Computed values

ordered CsI$_{0.75}$Cl$_{0.25}$ [No. 65]
functional: r2SCAN+rVV10
ΔE$_{hull}$: 57 meV/atom
cohesive energy of the solid: 2.98 eV atom⁻¹
calculated density: 3.74 g/cm^3
formation energy E$_{f}$ calculated with spin–orbit coupling (SOC): -1.870 eV atom⁻¹

PuCoPb$_{2}$O$_{6}$ [No. 12]
functional: r2SCAN+U
ΔE$_{hull}$: 155 meV/atom
calculated density: 9.64 g/cm^3